Calculated properties

one-shot HSE06 on r2SCAN+rVV10 orbitals and geometries run on freestanding (111)-oriented HfO2 thin film 8 cation layers thick, cut from the ferroelectric orthorhombic Pca2_1 phase, polar c axis, F⁻ adsorption on the positive face and F-for-O substitution on the negative face, 1 of each per 45 Å² surface cell (remark: not checked against measurements; the k-mesh can miss a band edge) finished: ionization potential of the positively poled surface = 8.38 eV, IP on the negative side of the polarization = 7.52 eV, electron affinity χ of the positively poled surface = 2.64 eV, electron affinity of the negative polar surface = 1.79 eV, calculated VBM–CBM gap (counting any surface states) = 5.74 eV
one-shot HSE06 on r2SCAN+rVV10 orbitals and geometries run on t-ZrO2 (100) slab in vacuum (P42/nmc, 8 cation layers), reference cell for hkl: 3.6 × 3.6 × 5.2 Å, adsorbate loading per face: 1 HF per 37 Å² (remark: not checked against measurements; sensitive to the arrangement of H; the k-mesh can miss a band edge) finished: ionisation potential averaged over the two faces = 8.35 eV, electron affinity averaged over both surfaces = 2.58 eV, calculated VBM–CBM gap (counting any surface states) = 5.77 eV
r2SCAN+rVV10 run on vacuum-separated Hf0.5Zr0.5O2 (-101) slab containing 8 cation layers and constructed from the monoclinic structure (space group P21/c), alternating Hf/Zr planes, (1×2) surface cell, no adsorbates (remark: the same calculation in HSE06 missed its lab check; the k-mesh can miss a band edge) finished: average bulk-referenced IP of the two surfaces = 6.70 eV